Computed values

formula  case  method  remark  result
ferroelectric orthorhombic HfO2  Zr–vacancy complex (ZrHf–VO), net charge +1, electron spin 1/2, host O site with 3 bonds to Hf averaging 2.10 Å, symmetry close to C1  r2SCAN on HSE06 geometries  the electron may be partly the host's own  net spin on all the Hf atoms 0.35 electrons; net spin on all the O atoms 0.37 electrons; net spin on all the Zr atoms 0.28 electrons
OH-terminated α-cristobalite SiO2(101) with 4.9 single Si-OH groups per nm²  band of the O-H stretch of weakly hydrogen-bonded OH bonded to Si (the higher in wavenumber of 2 such; one mode per cell) at the reacting site after the step Zn-O-H* + HfCl4 → Zn-O-HfCl3* + HCl (earlier: ZnMe2 binds at O-H and loses Me as CH4, then H2O replaces the grafted group's Me with OH, releasing CH4), cell area 1.6 nm²  rev-vdW-DF2  the product may have lower forms  mean length of the stretching bonds 0.974 Å
the reaction HCOOH* → HCO* + OH* on Ir(211) precovered with 1.8 CH2CHCH2 per nm²  1.09 nm² cell  rev-vdW-DF2  this method missed its lab check on clean surfaces' barriers  activation barrier from the adsorbed reactant 0.50 eV; reverse activation barrier from the separately adsorbed products 1.23 eV; energy of the transition state less that on the clean surface, both relative to the gas 0.04 eV